Relaxed structures from a DFT study of Mn at the coherent interface of Ir(111) with Ru(0001)

They can include metastable forms and reference structures, such as a clean host or a free molecule. Learned potentials proposed many of the starting structures, and made any amorphous part.

A periodic cell (Ir71MnRu48, net moment 2.7 μB), relaxed in r2SCAN with the first 24 atoms held:
120
Lattice="8.1561 4.7089 0 -8.1561 4.7089 0 0 0 21.8295" pbc="T T T"
Ru -1.365 2.355 18.34
Ru 1.353 2.355 18.34
Ru 4.072 2.355 18.34
Ru -5.443 4.709 18.34
Ru -2.725 4.709 18.34
Ru -0.006 4.709 18.34
Ru 2.713 4.709 18.34
Ru 5.431 4.709 18.34
Ru 8.15 4.709 18.34
Ru -1.365 7.064 18.34
Ru 1.353 7.064 18.34
Ru 4.072 7.064 18.34
Ir -0.006 1.57 20.512
Ir 2.712 1.57 20.512
Ir -4.084 3.924 20.512
Ir -1.365 3.924 20.512
Ir 1.353 3.924 20.512
Ir 4.072 3.924 20.512
Ir 6.791 3.924 20.512
Ir -2.725 6.279 20.512
Ir -0.006 6.279 20.512
Ir 2.713 6.279 20.512
Ir 5.431 6.279 20.512
Ir 1.353 8.633 20.512
Ir 1.355 0.784 0.938
Ir -2.724 3.14 0.936
Ir -0.006 3.139 0.93
Ir 2.713 3.14 0.932
Ir 5.431 3.142 0.938
Ir -4.083 5.495 0.93
Ir -1.365 5.494 0.93
Ir 1.352 5.493 0.938
Ir 4.072 5.494 0.93
Ir 6.792 5.494 0.93
Ir -0.005 7.849 0.932
Ir 2.713 7.848 0.93
Ir -4.082 2.356 3.148
Ir -1.366 2.356 3.148
Ir 1.352 2.358 3.148
Ir 4.072 2.351 3.149
Ir -5.446 4.712 3.14
Ir -2.724 4.708 3.148
Ir -0.002 4.711 3.141
Ir 2.718 4.711 3.149
Ir 5.432 4.705 3.14
Ir 8.147 4.71 3.149
Ir -1.363 7.061 3.148
Ir 1.357 7.067 3.149
Ir -2.726 1.574 5.367
Ir -0.013 1.572 5.371
Ir 2.71 1.567 5.367
Ir -6.803 3.927 5.366
Ir -4.08 3.921 5.367
Ir -1.371 3.921 5.368
Ir 1.351 3.927 5.366
Ir 4.074 3.923 5.366
Ir 6.787 3.923 5.366
Ir -2.726 6.272 5.371
Ir -0.005 6.276 5.366
Ir 2.717 6.281 5.371
Ir -1.372 0.797 7.577
Ir 1.353 0.785 7.578
Ir -5.432 3.139 7.576
Mn -2.725 3.139 7.583
Ir -0.018 3.138 7.577
Ir 2.712 3.139 7.579
Ir 5.431 3.139 7.578
Ir -4.077 5.481 7.577
Ir -1.373 5.484 7.577
Ir 1.353 5.493 7.578
Ir 4.077 5.504 7.577
Ir -0.007 7.848 7.579
Ir -0.003 0.002 9.825
Ir -1.363 2.354 9.827
Ir 1.354 2.352 9.825
Ir 4.075 2.356 9.825
Ir -5.437 4.706 9.821
Ir -2.724 4.711 9.827
Ir -0.01 4.706 9.821
Ir 2.711 4.711 9.825
Ir 5.432 4.716 9.821
Ir -1.367 7.065 9.825
Ir 1.355 7.061 9.825
Ir 4.072 7.063 9.826
Ru -0.012 1.57 12
Ru 2.711 1.567 11.997
Ru -4.088 3.923 12.001
Ru -1.367 3.923 12.001
Ru 1.349 3.922 11.997
Ru 4.07 3.925 11.997
Ru 6.787 3.924 11.997
Ru -2.728 6.274 12
Ru -0.01 6.276 11.997
Ru 2.713 6.279 12
Ru 5.428 6.275 12.001
Ru 1.352 8.631 11.997
Ru -1.368 2.354 14.11
Ru 1.352 2.353 14.105
Ru 4.07 2.354 14.105
Ru -5.444 4.708 14.108
Ru -2.727 4.707 14.11
Ru -0.008 4.708 14.107
Ru 2.71 4.708 14.105
Ru 5.43 4.709 14.108
Ru 8.149 4.708 14.105
Ru -1.367 7.063 14.105
Ru 1.35 7.062 14.105
Ru 4.071 7.063 14.11
Ru -0.007 1.569 16.229
Ru 2.71 1.57 16.229
Ru -4.086 3.923 16.229
Ru -1.366 3.924 16.229
Ru 1.352 3.924 16.229
Ru 4.07 3.923 16.228
Ru 6.789 3.922 16.229
Ru -2.726 6.278 16.229
Ru -0.007 6.278 16.229
Ru 2.711 6.278 16.229
Ru 5.43 6.277 16.229
Ru 1.351 8.632 16.228

A periodic cell (Ir71MnRu48, net moment 2.2 μB), relaxed in r2SCAN with the first 24 atoms held:
120
Lattice="8.1561 4.7089 0 -8.1561 4.7089 0 0 0 21.8295" pbc="T T T"
Ru -1.365 2.355 18.34
Ru 1.353 2.355 18.34
Ru 4.072 2.355 18.34
Ru -5.443 4.709 18.34
Ru -2.725 4.709 18.34
Ru -0.006 4.709 18.34
Ru 2.713 4.709 18.34
Ru 5.431 4.709 18.34
Ru 8.15 4.709 18.34
Ru -1.365 7.064 18.34
Ru 1.353 7.064 18.34
Ru 4.072 7.064 18.34
Ir -0.006 1.57 20.512
Ir 2.712 1.57 20.512
Ir -4.084 3.924 20.512
Ir -1.365 3.924 20.512
Ir 1.353 3.924 20.512
Ir 4.072 3.924 20.512
Ir 6.791 3.924 20.512
Ir -2.725 6.279 20.512
Ir -0.006 6.279 20.512
Ir 2.713 6.279 20.512
Ir 5.431 6.279 20.512
Ir 1.353 8.633 20.512
Ir 1.355 0.785 0.934
Ir -2.724 3.14 0.933
Ir -0.005 3.14 0.933
Ir 2.714 3.14 0.933
Ir 5.432 3.139 0.933
Ir -4.084 5.494 0.933
Ir -1.364 5.495 0.934
Ir 1.354 5.495 0.933
Ir 4.072 5.494 0.934
Ir 6.791 5.494 0.933
Ir -0.005 7.848 0.933
Ir 2.713 7.849 0.933
Ir 1.355 2.355 3.146
Ir 4.074 2.355 3.147
Ir -2.723 4.71 3.146
Ir -0.005 4.71 3.146
Ir 5.433 4.71 3.146
Ir 8.152 4.71 3.146
Ir 1.355 7.065 3.147
Ir 4.074 7.064 3.146
Ir -1.364 2.355 3.15
Ir -5.441 4.709 3.152
Ir 2.712 4.709 3.152
Ir -1.364 7.066 3.152
Ir -0.008 1.571 5.367
Ir 2.71 1.572 5.367
Ir -4.087 3.925 5.36
Ir -1.365 3.922 5.367
Ir 1.355 3.925 5.36
Ir 4.075 3.925 5.367
Ir 6.79 3.921 5.36
Ir -2.726 6.275 5.367
Ir -0.005 6.276 5.367
Ir 2.715 6.281 5.367
Ir 5.432 6.279 5.367
Ir 1.349 8.634 5.367
Ir -1.365 0.79 7.589
Ir 1.349 0.788 7.585
Ir -5.442 3.142 7.58
Ir -2.721 3.137 7.589
Ir -0.01 3.137 7.588
Ir 2.712 3.142 7.581
Ir 5.434 3.139 7.58
Ir -4.086 5.491 7.581
Ir -1.365 5.489 7.585
Ir 1.355 5.492 7.581
Ir 4.076 5.496 7.584
Ir -0.009 7.848 7.581
Ir -0.009 0.008 9.828
Ir -4.074 2.354 9.828
Mn -1.364 2.355 9.8
Ir 1.345 2.354 9.828
Ir 4.073 2.354 9.828
Ir -5.443 4.71 9.832
Ir -2.719 4.703 9.828
Ir -0.011 4.702 9.828
Ir 2.713 4.71 9.831
Ir 5.435 4.718 9.828
Ir -1.365 7.063 9.832
Ir 1.353 7.064 9.828
Ru -2.719 1.573 12.001
Ru -0.017 1.573 12.001
Ru 2.71 1.569 11.999
Ru -4.078 3.918 11.992
Ru -1.368 3.913 12.001
Ru 1.342 3.918 11.991
Ru 4.07 3.922 11.999
Ru 6.788 3.933 11.992
Ru -2.728 6.277 11.999
Ru -0.008 6.277 11.999
Ru 2.71 6.278 11.999
Ru 1.35 8.631 11.999
Ru -1.367 2.354 14.098
Ru 1.352 2.356 14.109
Ru 4.071 2.354 14.109
Ru -5.444 4.708 14.106
Ru -2.728 4.708 14.11
Ru -0.006 4.707 14.11
Ru 2.709 4.707 14.105
Ru 5.431 4.707 14.109
Ru 8.147 4.707 14.11
Ru -1.367 7.064 14.106
Ru 1.352 7.063 14.109
Ru 4.07 7.064 14.109
Ru -0.008 1.57 16.229
Ru 2.712 1.568 16.23
Ru -4.085 3.923 16.226
Ru -1.367 3.922 16.229
Ru 1.352 3.924 16.226
Ru 4.069 3.923 16.231
Ru 6.789 3.924 16.226
Ru -2.726 6.279 16.23
Ru -0.007 6.279 16.23
Ru 2.711 6.277 16.231
Ru 5.431 6.279 16.23
Ru 1.353 8.632 16.23

A slab (Ir71MnRu48, net moment 3.1 μB), relaxed in r2SCAN with the first 24 atoms held:
120
Lattice="8.1561 4.7089 0 -8.1561 4.7089 0 0 0 32.53" pbc="T T F"
Ru -1.365 2.354 12.793
Ru 1.354 2.354 12.793
Ru 4.073 2.354 12.793
Ru -5.443 4.709 12.793
Ru -2.724 4.709 12.793
Ru -0.005 4.709 12.793
Ru 2.713 4.709 12.793
Ru 5.432 4.709 12.793
Ru 8.151 4.709 12.793
Ru -1.365 7.063 12.793
Ru 1.354 7.063 12.793
Ru 4.073 7.063 12.793
Ir -0.005 1.57 14.965
Ir 2.713 1.569 14.965
Ir -4.083 3.924 14.965
Ir -1.365 3.924 14.965
Ir 1.354 3.924 14.965
Ir 4.073 3.924 14.965
Ir 6.791 3.924 14.965
Ir -2.724 6.278 14.965
Ir -0.005 6.278 14.965
Ir 2.713 6.278 14.965
Ir 5.432 6.278 14.965
Ir 1.354 8.633 14.965
Ru -0.007 1.569 6.504
Ru 2.712 1.569 6.504
Ru -4.084 3.923 6.504
Ru -1.366 3.923 6.504
Ru 1.353 3.923 6.504
Ru 4.072 3.923 6.504
Ru 6.79 3.923 6.504
Ru -2.725 6.278 6.504
Ru -0.006 6.278 6.504
Ru 2.712 6.278 6.504
Ru 5.431 6.278 6.504
Ru 1.353 8.632 6.504
Ru -1.365 2.354 8.545
Ru 1.353 2.354 8.545
Ru 4.072 2.354 8.545
Ru -5.443 4.709 8.546
Ru -2.725 4.708 8.545
Ru -0.006 4.708 8.545
Ru 2.713 4.708 8.545
Ru 5.431 4.708 8.546
Ru 8.15 4.708 8.545
Ru -1.365 7.063 8.545
Ru 1.353 7.063 8.545
Ru 4.072 7.063 8.545
Ru -0.008 1.568 10.676
Ru 2.711 1.568 10.675
Ru -4.086 3.922 10.676
Ru -1.367 3.922 10.676
Ru 1.352 3.922 10.675
Ru 4.07 3.922 10.675
Ru 6.789 3.922 10.675
Ru -2.727 6.277 10.676
Ru -0.008 6.277 10.675
Ru 2.711 6.277 10.676
Ru 5.429 6.277 10.676
Ru 1.351 8.632 10.675
Ir -1.362 0.786 17.21
Ir 1.358 0.784 17.22
Ir -2.723 3.14 17.216
Ir -0.003 3.139 17.21
Ir 2.715 3.14 17.214
Ir 5.434 3.143 17.22
Ir -4.081 5.495 17.21
Ir -1.363 5.495 17.21
Ir 1.353 5.493 17.22
Ir 4.074 5.495 17.21
Ir -0.004 7.849 17.214
Ir 2.715 7.848 17.21
Ir -0.005 0.003 19.431
Ir -4.079 2.357 19.431
Ir -1.363 2.357 19.431
Ir 1.355 2.358 19.431
Ir 4.075 2.353 19.431
Ir -5.442 4.712 19.425
Ir -2.721 4.709 19.431
Ir 0 4.712 19.425
Ir 2.719 4.712 19.431
Ir 5.435 4.708 19.425
Ir -1.361 7.063 19.431
Ir 1.359 7.067 19.431
Ir -2.721 1.571 21.654
Ir -0.011 1.576 21.662
Ir 2.716 1.571 21.66
Ir -6.8 3.926 21.66
Ir -4.081 3.926 21.654
Ir -1.363 3.925 21.656
Ir 1.358 3.926 21.66
Ir 4.076 3.924 21.66
Ir 6.794 3.925 21.66
Ir -2.721 6.27 21.662
Ir -0.001 6.281 21.66
Ir 2.724 6.285 21.662
Ir -1.373 0.804 23.867
Ir 1.355 0.789 23.86
Ir -5.42 3.143 23.865
Mn -2.72 3.141 23.869
Ir -0.02 3.143 23.866
Ir 2.717 3.14 23.861
Ir 5.436 3.138 23.86
Ir -4.071 5.476 23.867
Ir -1.369 5.478 23.866
Ir 1.36 5.497 23.861
Ir 4.088 5.511 23.865
Ir -0.003 7.851 23.861
Ir -4.066 2.364 26.025
Ir -1.374 2.365 26.025
Ir 1.36 2.361 26.026
Ir 4.073 2.358 26.025
Ir -5.43 4.705 26.024
Ir -2.72 4.695 26.025
Ir -0.011 4.706 26.025
Ir 2.719 4.708 26.025
Ir 5.435 4.722 26.024
Ir 8.154 4.707 26.025
Ir -1.356 7.065 26.026
Ir 1.356 7.069 26.025

A slab (Ir71MnRu48, net moment 2.8 μB), relaxed in r2SCAN with the first 24 atoms held:
120
Lattice="8.1561 4.7089 0 -8.1561 4.7089 0 0 0 32.53" pbc="T T F"
Ru -1.365 2.354 12.793
Ru 1.354 2.354 12.793
Ru 4.073 2.354 12.793
Ru -5.443 4.709 12.793
Ru -2.724 4.709 12.793
Ru -0.005 4.709 12.793
Ru 2.713 4.709 12.793
Ru 5.432 4.709 12.793
Ru 8.151 4.709 12.793
Ru -1.365 7.063 12.793
Ru 1.354 7.063 12.793
Ru 4.073 7.063 12.793
Ir -0.005 1.57 14.965
Ir 2.713 1.569 14.965
Ir -4.083 3.924 14.965
Ir -1.365 3.924 14.965
Ir 1.354 3.924 14.965
Ir 4.073 3.924 14.965
Ir 6.791 3.924 14.965
Ir -2.724 6.278 14.965
Ir -0.005 6.278 14.965
Ir 2.713 6.278 14.965
Ir 5.432 6.278 14.965
Ir 1.354 8.633 14.965
Ru -0.006 1.569 6.504
Ru 2.712 1.568 6.504
Ru -4.085 3.923 6.504
Ru -1.366 3.923 6.504
Ru 1.353 3.923 6.504
Ru 4.072 3.923 6.504
Ru 6.79 3.923 6.504
Ru -2.725 6.277 6.504
Ru -0.006 6.277 6.504
Ru 2.712 6.277 6.504
Ru 5.431 6.277 6.504
Ru 1.353 8.632 6.504
Ru -1.365 2.354 8.545
Ru 1.353 2.354 8.545
Ru 4.072 2.354 8.545
Ru -5.443 4.708 8.545
Ru -2.724 4.708 8.545
Ru -0.006 4.708 8.545
Ru 2.713 4.708 8.545
Ru 5.432 4.708 8.545
Ru 8.15 4.708 8.545
Ru -1.365 7.063 8.545
Ru 1.354 7.063 8.545
Ru 4.072 7.063 8.545
Ru -0.007 1.568 10.676
Ru 2.711 1.568 10.676
Ru -4.086 3.922 10.676
Ru -1.367 3.923 10.676
Ru 1.351 3.922 10.675
Ru 4.071 3.922 10.676
Ru 6.789 3.922 10.676
Ru -2.726 6.276 10.676
Ru -0.008 6.277 10.676
Ru 2.711 6.277 10.675
Ru 5.429 6.276 10.676
Ru 1.351 8.631 10.676
Ir 1.357 0.784 17.215
Ir -2.721 3.138 17.212
Ir -0.005 3.138 17.212
Ir 2.716 3.139 17.213
Ir 5.434 3.139 17.213
Ir -4.081 5.493 17.213
Ir -1.363 5.495 17.215
Ir 1.356 5.493 17.213
Ir 4.073 5.492 17.216
Ir 6.793 5.495 17.212
Ir -0.004 7.848 17.213
Ir 2.715 7.848 17.213
Ir -0.001 0.001 19.428
Ir -1.361 2.354 19.437
Ir 1.357 2.353 19.428
Ir 4.076 2.354 19.425
Ir -5.435 4.706 19.437
Ir -2.719 4.708 19.428
Ir -0.003 4.708 19.428
Ir 2.713 4.706 19.437
Ir 5.435 4.71 19.428
Ir -1.361 7.067 19.437
Ir 1.357 7.063 19.425
Ir 4.077 7.062 19.428
Ir -4.085 3.926 21.646
Ir 1.363 3.926 21.646
Ir -1.361 8.626 21.646
Ir -2.719 1.569 21.66
Ir -0.002 1.569 21.661
Ir 2.714 1.575 21.657
Ir -1.361 3.922 21.661
Ir 4.083 3.922 21.658
Ir -2.724 6.272 21.657
Ir 0.002 6.272 21.657
Ir 2.72 6.284 21.658
Ir 1.351 8.632 21.657
Ir -1.36 0.802 23.881
Ir 1.348 0.789 23.872
Ir -5.437 3.148 23.857
Ir -2.704 3.129 23.881
Ir -0.017 3.129 23.88
Ir 2.715 3.147 23.856
Ir -4.087 5.486 23.856
Ir -1.36 5.481 23.872
Ir 1.364 5.486 23.856
Ir 4.087 5.498 23.871
Ir -2.711 7.844 23.857
Ir -0.01 7.844 23.856
Ir 1.375 2.344 26.027
Ir 4.078 2.354 26.036
Ir -8.138 4.699 26.026
Ir -5.432 4.704 26.035
Ir -2.718 4.729 26.026
Ir -0.001 4.727 26.027
Ir 2.711 4.704 26.035
Ir 5.419 4.7 26.026
Ir -1.36 7.07 26.035
Ir 1.36 7.063 26.036
Ir 4.062 7.052 26.026
Mn -1.36 2.353 26.25

A slab (Ir72MnRu48, net moment 3.9 μB), relaxed in r2SCAN with the first 24 atoms held:
121
Lattice="8.1561 4.7089 0 -8.1561 4.7089 0 0 0 32.53" pbc="T T F"
Ru -1.365 2.354 12.793
Ru 1.354 2.354 12.793
Ru 4.073 2.354 12.793
Ru -5.443 4.709 12.793
Ru -2.724 4.709 12.793
Ru -0.005 4.709 12.793
Ru 2.713 4.709 12.793
Ru 5.432 4.709 12.793
Ru 8.151 4.709 12.793
Ru -1.365 7.063 12.793
Ru 1.354 7.063 12.793
Ru 4.073 7.063 12.793
Ir -0.005 1.57 14.965
Ir 2.713 1.569 14.965
Ir -4.083 3.924 14.965
Ir -1.365 3.924 14.965
Ir 1.354 3.924 14.965
Ir 4.073 3.924 14.965
Ir 6.791 3.924 14.965
Ir -2.724 6.278 14.965
Ir -0.005 6.278 14.965
Ir 2.713 6.278 14.965
Ir 5.432 6.278 14.965
Ir 1.354 8.633 14.965
Mn 8.147 4.707 4.524
Ru -0.007 1.633 6.484
Ru 2.714 1.57 6.5
Ru -4.098 3.916 6.5
Ru -1.354 3.916 6.5
Ru 1.34 3.915 6.5
Ru 4.083 3.915 6.5
Ru 6.733 3.89 6.484
Ru -2.726 6.291 6.501
Ru -0.007 6.276 6.499
Ru 2.712 6.291 6.5
Ru 5.429 6.279 6.5
Ru 1.408 8.6 6.484
Ru 4.075 2.356 8.543
Ru -2.725 4.708 8.545
Ru -0.007 4.705 8.542
Ru 2.712 4.708 8.545
Ru 8.149 4.708 8.531
Ru 4.069 7.064 8.542
Ru -1.373 2.357 8.553
Ru 1.36 2.357 8.553
Ru -5.437 4.713 8.553
Ru 5.424 4.713 8.553
Ru -1.365 7.054 8.553
Ru 1.353 7.054 8.553
Ru -0.008 1.566 10.668
Ru 2.71 1.567 10.678
Ru -4.085 3.922 10.676
Ru -1.367 3.924 10.676
Ru 1.352 3.923 10.676
Ru 4.069 3.922 10.676
Ru 6.79 3.923 10.668
Ru -2.727 6.276 10.676
Ru -0.008 6.278 10.678
Ru 2.712 6.276 10.676
Ru 5.431 6.277 10.678
Ru 1.35 8.632 10.668
Ir 1.356 0.785 17.214
Ir -2.722 3.139 17.214
Ir -0.004 3.14 17.214
Ir 2.715 3.139 17.214
Ir 5.434 3.139 17.214
Ir -4.082 5.493 17.214
Ir -1.363 5.494 17.214
Ir 1.356 5.494 17.214
Ir 4.075 5.493 17.214
Ir 6.793 5.494 17.214
Ir -0.003 7.848 17.214
Ir 2.716 7.848 17.214
Ir -1.362 2.355 19.43
Ir 1.358 2.355 19.43
Ir 4.076 2.354 19.431
Ir -5.439 4.709 19.43
Ir -2.721 4.709 19.43
Ir -0.002 4.709 19.431
Ir 2.717 4.709 19.43
Ir 5.435 4.709 19.43
Ir 8.154 4.709 19.43
Ir -1.361 7.063 19.43
Ir 1.357 7.063 19.43
Ir 4.076 7.063 19.431
Ir -0.002 1.568 21.657
Ir 2.716 1.569 21.657
Ir -4.08 3.923 21.657
Ir -1.362 3.923 21.657
Ir 1.357 3.923 21.657
Ir 4.076 3.923 21.657
Ir 6.794 3.923 21.657
Ir -2.721 6.278 21.657
Ir -0.002 6.278 21.657
Ir 2.716 6.278 21.657
Ir 5.435 6.277 21.657
Ir 1.357 8.632 21.657
Ir 1.358 0.784 23.865
Ir -2.721 3.138 23.865
Ir -0.002 3.138 23.865
Ir 2.717 3.138 23.864
Ir 5.436 3.138 23.865
Ir -4.08 5.493 23.865
Ir -1.361 5.492 23.864
Ir 1.357 5.492 23.865
Ir 4.076 5.493 23.865
Ir 6.795 5.492 23.865
Ir -0.002 7.847 23.865
Ir 2.717 7.847 23.865
Ir -1.361 2.353 26.035
Ir 1.358 2.353 26.035
Ir 4.076 2.353 26.035
Ir -5.439 4.708 26.035
Ir -2.72 4.708 26.035
Ir -0.002 4.708 26.035
Ir 2.717 4.708 26.035
Ir 5.436 4.708 26.035
Ir 8.154 4.708 26.035
Ir -1.361 7.062 26.035
Ir 1.358 7.062 26.035
Ir 4.077 7.062 26.035

A slab (Ir72MnRu48, net moment 4.1 μB), relaxed in r2SCAN with the first 24 atoms held:
121
Lattice="8.1561 4.7089 0 -8.1561 4.7089 0 0 0 32.53" pbc="T T F"
Ru -1.365 2.354 12.793
Ru 1.354 2.354 12.793
Ru 4.073 2.354 12.793
Ru -5.443 4.709 12.793
Ru -2.724 4.709 12.793
Ru -0.005 4.709 12.793
Ru 2.713 4.709 12.793
Ru 5.432 4.709 12.793
Ru 8.151 4.709 12.793
Ru -1.365 7.063 12.793
Ru 1.354 7.063 12.793
Ru 4.073 7.063 12.793
Ir -0.005 1.57 14.965
Ir 2.713 1.569 14.965
Ir -4.083 3.924 14.965
Ir -1.365 3.924 14.965
Ir 1.354 3.924 14.965
Ir 4.073 3.924 14.965
Ir 6.791 3.924 14.965
Ir -2.724 6.278 14.965
Ir -0.005 6.278 14.965
Ir 2.713 6.278 14.965
Ir 5.432 6.278 14.965
Ir 1.354 8.633 14.965
Mn 1.351 0.782 4.473
Ru -2.72 1.574 6.502
Ru -0.044 1.59 6.489
Ru 2.748 1.59 6.489
Ru -4.092 3.927 6.491
Ru -1.368 3.916 6.502
Ru 1.353 3.915 6.49
Ru 4.073 3.916 6.503
Ru 6.796 3.927 6.49
Ru -2.73 6.283 6.503
Ru 0 6.28 6.502
Ru 2.705 6.279 6.502
Ru 1.352 8.589 6.49
Ru 1.353 2.357 8.548
Ru -5.441 4.707 8.548
Ru -2.725 4.71 8.539
Ru -0.008 4.707 8.539
Ru 2.714 4.707 8.539
Ru 5.431 4.71 8.539
Ru 8.147 4.707 8.547
Ru -1.364 7.062 8.539
Ru 4.07 7.062 8.539
Ru -1.376 2.36 8.564
Ru 4.082 2.36 8.565
Ru 1.353 7.05 8.564
Ru -0.007 1.567 10.67
Ru 2.709 1.567 10.67
Ru -4.086 3.923 10.673
Ru -1.367 3.926 10.676
Ru 1.351 3.922 10.673
Ru 4.07 3.926 10.676
Ru 6.789 3.923 10.673
Ru -2.724 6.275 10.676
Ru -0.011 6.276 10.676
Ru 2.714 6.276 10.676
Ru 5.427 6.275 10.676
Ru 1.351 8.633 10.67
Ir -1.363 0.787 17.214
Ir 1.355 0.787 17.214
Ir -5.441 3.141 17.214
Ir -2.722 3.141 17.215
Ir -0.004 3.141 17.214
Ir 2.715 3.141 17.214
Ir 5.433 3.141 17.215
Ir -4.082 5.495 17.214
Ir -1.363 5.496 17.215
Ir 1.356 5.496 17.215
Ir 4.074 5.496 17.215
Ir -0.004 7.85 17.214
Ir -0.003 0.003 19.431
Ir -4.081 2.358 19.431
Ir -1.362 2.358 19.431
Ir 1.357 2.358 19.431
Ir 4.076 2.358 19.431
Ir -5.44 4.712 19.431
Ir -2.721 4.713 19.431
Ir -0.003 4.712 19.431
Ir 2.716 4.712 19.431
Ir 5.435 4.713 19.431
Ir -1.362 7.067 19.431
Ir 1.357 7.066 19.431
Ir -2.722 1.573 21.658
Ir -0.003 1.573 21.658
Ir 2.715 1.573 21.658
Ir -6.8 3.928 21.658
Ir -4.081 3.928 21.659
Ir -1.362 3.928 21.658
Ir 1.356 3.928 21.659
Ir 4.075 3.928 21.658
Ir 6.794 3.928 21.659
Ir -2.722 6.282 21.658
Ir -0.003 6.283 21.658
Ir 2.715 6.283 21.658
Ir -1.362 0.789 23.866
Ir 1.357 0.789 23.867
Ir -5.44 3.144 23.866
Ir -2.722 3.144 23.866
Ir -0.003 3.144 23.866
Ir 2.716 3.144 23.866
Ir 5.435 3.144 23.866
Ir -4.081 5.498 23.866
Ir -1.362 5.498 23.866
Ir 1.356 5.498 23.866
Ir 4.075 5.498 23.866
Ir -0.003 7.853 23.866
Ir -0.003 0.005 26.037
Ir -4.081 2.359 26.037
Ir -1.362 2.36 26.037
Ir 1.357 2.36 26.037
Ir 4.075 2.36 26.037
Ir -5.44 4.714 26.037
Ir -2.721 4.714 26.037
Ir -0.003 4.714 26.037
Ir 2.716 4.714 26.037
Ir 5.435 4.714 26.037
Ir -1.362 7.068 26.037
Ir 1.357 7.068 26.037

A slab (Ir72MnRu48, net moment 3.7 μB), relaxed in r2SCAN with the first 24 atoms held:
121
Lattice="8.1561 4.7089 0 -8.1561 4.7089 0 0 0 32.53" pbc="T T F"
Ru -1.365 2.354 12.793
Ru 1.354 2.354 12.793
Ru 4.073 2.354 12.793
Ru -5.443 4.709 12.793
Ru -2.724 4.709 12.793
Ru -0.005 4.709 12.793
Ru 2.713 4.709 12.793
Ru 5.432 4.709 12.793
Ru 8.151 4.709 12.793
Ru -1.365 7.063 12.793
Ru 1.354 7.063 12.793
Ru 4.073 7.063 12.793
Ir -0.005 1.57 14.965
Ir 2.713 1.569 14.965
Ir -4.083 3.924 14.965
Ir -1.365 3.924 14.965
Ir 1.354 3.924 14.965
Ir 4.073 3.924 14.965
Ir 6.791 3.924 14.965
Ir -2.724 6.278 14.965
Ir -0.005 6.278 14.965
Ir 2.713 6.278 14.965
Ir 5.432 6.278 14.965
Ir 1.354 8.633 14.965
Ru -0.007 1.569 6.504
Ru 2.712 1.569 6.504
Ru -4.084 3.924 6.504
Ru -1.366 3.924 6.504
Ru 1.353 3.924 6.504
Ru 4.072 3.924 6.504
Ru 6.79 3.923 6.504
Ru -2.725 6.278 6.504
Ru -0.006 6.278 6.504
Ru 2.712 6.278 6.504
Ru 5.431 6.278 6.504
Ru 1.353 8.632 6.504
Ru -1.365 2.354 8.545
Ru 1.354 2.354 8.545
Ru 4.072 2.354 8.545
Ru -5.443 4.709 8.545
Ru -2.724 4.709 8.545
Ru -0.006 4.709 8.545
Ru 2.713 4.709 8.545
Ru 5.431 4.709 8.545
Ru 8.15 4.709 8.545
Ru -1.365 7.063 8.545
Ru 1.354 7.063 8.545
Ru 4.072 7.063 8.545
Ru -0.008 1.568 10.676
Ru 2.711 1.568 10.676
Ru -4.086 3.923 10.676
Ru -1.367 3.922 10.676
Ru 1.352 3.923 10.676
Ru 4.07 3.922 10.676
Ru 6.789 3.923 10.676
Ru -2.727 6.277 10.676
Ru -0.008 6.277 10.676
Ru 2.711 6.277 10.676
Ru 5.43 6.277 10.676
Ru 1.352 8.631 10.676
Ir 1.356 0.786 17.214
Ir -2.722 3.14 17.214
Ir -0.004 3.141 17.215
Ir 2.716 3.141 17.215
Ir 5.434 3.14 17.214
Ir -4.081 5.495 17.215
Ir -1.363 5.495 17.213
Ir 1.356 5.495 17.214
Ir 4.075 5.495 17.213
Ir 6.793 5.495 17.215
Ir -0.004 7.849 17.215
Ir 2.716 7.849 17.215
Ir -0.001 0.003 19.43
Ir -4.08 2.356 19.432
Ir -1.359 2.354 19.43
Ir 1.357 2.355 19.43
Ir 4.072 2.354 19.429
Ir -5.441 4.711 19.43
Ir -2.721 4.71 19.432
Ir -0.002 4.711 19.432
Ir 2.716 4.711 19.432
Ir 5.435 4.71 19.432
Ir -1.362 7.065 19.432
Ir 1.357 7.069 19.43
Ir -2.727 1.574 21.652
Ir -0.005 1.572 21.659
Ir 2.718 1.572 21.659
Ir -4.081 3.926 21.66
Ir -1.367 3.929 21.652
Ir 1.357 3.926 21.66
Ir 4.08 3.929 21.652
Ir 6.794 3.926 21.66
Ir -2.716 6.283 21.652
Ir -0.003 6.274 21.652
Ir 2.717 6.275 21.652
Ir 1.356 8.632 21.659
Ir -1.356 0.79 23.862
Ir 1.357 0.787 23.88
Ir -5.445 3.144 23.862
Ir -2.717 3.139 23.869
Ir -0.002 3.135 23.862
Ir 2.717 3.135 23.861
Ir 5.431 3.139 23.868
Ir -4.086 5.499 23.861
Ir -1.362 5.495 23.869
Ir 1.357 5.5 23.869
Ir 4.075 5.496 23.869
Ir 0.003 7.853 23.862
Ir -1.366 2.36 26.039
Ir 4.08 2.359 26.039
Ir -2.714 4.718 26.037
Ir -0.012 4.713 26.037
Ir 2.726 4.714 26.037
Ir 5.429 4.717 26.036
Ir -1.359 7.057 26.036
Ir 1.358 7.06 26.039
Ir 4.073 7.056 26.037
Ir 1.358 2.422 26.069
Ir -5.383 4.679 26.069
Ir 8.097 4.678 26.069
Mn 1.356 0.786 27.999
